formula & space group & system & functional & remark & result \\
\hline
Ge$_5$STe$_4$ & No. 8 & - & HSE06 & - & theoretical minimum direct energy gap 0.953 eV \\
rutile MoO$_2$ & No. 136 & (001) slab, 5.4 Å film & r2SCAN & - & surface energy γ 1.32 J/m^2 \\
Mn$_3$PdTe$_4$ & No. 12 & - & PBE & - & density of states within about 0.4 eV of the Fermi energy 0.504 states/eV per atom; spin polarization near the Fermi level 12.42 %; highest spin moment of any atom 3.874 Bohr magnetons \\
rock-salt CsCl & Fm-3m & (110) surface, 9.7 Å film & MS2 & - & EA 0.84 eV \\
Li$_4$HfZrO$_6$ & No. 5 & - & SCAN & doubtful: it includes the strain energy of another functional's geometry & ΔE$_{mix}$ vs. C2/c Li$_2$ZrO$_3$ and C2/c Li$_2$HfO$_3$ 0.030 meV per atom \\
Cd$_2$TeS & No. 115 & - & PBEsol+D3(BJ) & - & cell volume per atom 28.7 A^3/atom \\
In$_3$Cu$_5$O$_4$ & No. 3 & - & PBE & doubtful & density of states within about 0.4 eV of the Fermi energy 0.185 states/eV per atom \\
Ga$_8$Se$_5$Te$_3$ & - & atomically thin sheet & HSE06@PBE & doubtful & valence band maximum below the vacuum level 5.89 eV \\
Cu$_6$In$_3$Sc$_2$GaO$_{12}$ & No. 162 & - & HSE06 & - & theoretical electronic band gap 2.05 eV \\
TiNbSi$_4$ & No. 51 & - & LDA & doubtful: it includes the strain energy of another functional's geometry & heat of formation -0.59 eV atom⁻¹ \\
TaMoSSe$_3$ & No. 156 & point defect Cl$_{\mathrm{S}}$, 1 in 4 & PBE+D3(BJ) & - & unit-cell parameter a 3.318 Å; unit-cell parameter c 12.58 Å; doped-site bond distance d$_{avg}$, averaged over the 3 nearest neighbours 2.567 Å; relative variation of the volume per atom 0.426 % \\
BaSrIn$_4$As$_4$ & No. 164 & point defect Ba$_{\mathrm{i}}^{0}$, 30-atom cell, from the pure elements & PBE & doubtful & E$_{form}$ 0.32 eV \\